Computed values

| Compound | Symmetry | Functional | Shear modulus G [GPa] | Young's modulus of elasticity [GPa] |
|---|---|---|---|---|
| MnPd2 | Pnma, No. 62 | r²SCAN | 61 | 161 |
| Sn2OF5 | C2/m, No. 12 | r²SCAN | 26 | 68 |
| RbPd2Se3 | P-3m1, No. 164 | r²SCAN | 12 | 30 |
| La2Au | Pnma, No. 62 | r²SCAN+D4 | 15 | 41 |
| Tl2PbZrSe4 | C2/c | r²SCAN | 22 | 56 |
| Ho4PS3 | I4/mmm | r²SCAN | 60 | 151 |
| Ca5Rh2 | C2/c, No. 15 | r²SCAN | 18 | 47 |
| PaSc | P-6m2, No. 187 | r²SCAN+rVV10 | 44 | 110 |